{"formula": "Ce2CuGe3", "sg": "P-6m2", "xc": "r2SCAN+rVV10", "net spin moment [μ_B/atom]": 0.00}
{"formula": "RaSr3Zr4O12", "sg": "I4mm", "xc": "r2SCAN+rVV10", "net spin moment [μ_B/atom]": 0.00}
{"formula": "CuGa", "sg": "Pnma", "xc": "DFT-r2SCAN", "net spin moment [μ_B/atom]": 0.00}
{"formula": "PdSn7W8O32", "sg": "C2", "xc": "DFT-r2SCAN", "net spin moment [μ_B/atom]": 0.00}
{"formula": "BiAuTe", "sg": "C2/m", "xc": "r2SCAN+rVV10", "net spin moment [μ_B/atom]": 0.00}
{"formula": "C8O4Se2", "sg": "Pnnm", "xc": "r2SCAN+rVV10", "net spin moment [μ_B/atom]": 0.00}
{"formula": "CuAsSe", "sg": "Pbcn", "xc": "DFT-r2SCAN", "net spin moment [μ_B/atom]": 0.00}
{"formula": "hexagonal FeInO3", "sg": "P63/mmc", "xc": "DFT-r2SCAN", "net spin moment [μ_B/atom]": 0.00}
{"formula": "Tl3Te2", "sg": "P-3m1", "xc": "DFT-r2SCAN", "net spin moment [μ_B/atom]": 0.00}
{"formula": "BiWSbO6", "sg": "C2", "xc": "r2SCAN+rVV10", "net spin moment [μ_B/atom]": 0.00}
{"formula": "sidorenkite (Na3Mn(CO3)(PO4))", "xc": "r2SCAN+U+rVV10", "net spin moment [μ_B/atom]": 0.00}
{"formula": "SrZrGe2O7", "sg": "P21/c", "xc": "DFT-r2SCAN", "net spin moment [μ_B/atom]": 0.00}
{"formula": "TmCuGa", "sg": "Imm2", "xc": "DFT-r2SCAN", "remark": "4f moments left out", "net spin moment [μ_B/atom]": 0.00}
{"formula": "Sr3Cu4Ag4", "sg": "Immm", "xc": "DFT-r2SCAN", "net spin moment [μ_B/atom]": 0.00}
{"formula": "EuMg2Ag", "sg": "Cmcm", "xc": "DFT-r2SCAN", "net spin moment [μ_B/atom]": 0.00}
{"formula": "InGa3O6", "sg": "P-1", "xc": "r2SCAN+rVV10", "net spin moment [μ_B/atom]": 0.00}
{"formula": "MnPt5Si", "sg": "P4/mmm", "xc": "DFT-r2SCAN", "net spin moment [μ_B/atom]": 0.62}
{"formula": "LaCo4Ni", "sg": "P-6m2", "xc": "DFT-r2SCAN", "net spin moment [μ_B/atom]": 1.09}
{"formula": "BiWO2", "sg": "P2/c", "xc": "DFT-r2SCAN", "remark": "the magnetic order is undecided", "net spin moment [μ_B/atom]": 0.00}
{"formula": "KNa2BN2", "sg": "I4/mmm", "xc": "DFT-r2SCAN", "net spin moment [μ_B/atom]": 0.00}
{"formula": "ScAlO3 perovskite", "xc": "DFT-r2SCAN", "net spin moment [μ_B/atom]": 0.00}
{"formula": "spinel CoFe2O4", "sg": "Fd-3m", "observed": "saturation moment per atom 0.529 μB (spinel, 0 K)", "xc": "r2SCAN+U", "net spin moment [μ_B/atom]": 1.00}
{"formula": "Ta3NbW", "sg": "C2/m", "xc": "DFT-r2SCAN", "net spin moment [μ_B/atom]": 0.00}
{"formula": "DySeF", "sg": "Pnma", "xc": "HSE06+D3", "remark": "4f moments left out", "net spin moment [μ_B/atom]": 0.00}